ordered Hg0.25Zn0.75S [Pmn21], at 300 kelvin by r²SCAN → lattice thermal conductivity 4.2 W/(m K), isotopically pure lattice thermal conductivity 4.3 W/(m K), lattice thermal conductivity in 100 nm grains 2.1 W/(m K), lattice thermal diffusivity 2.3 mm²/s, isochoric heat capacity 1.80 MJ/(m³ K), heat capacity weighted anharmonic linewidth percent of frequency 1.7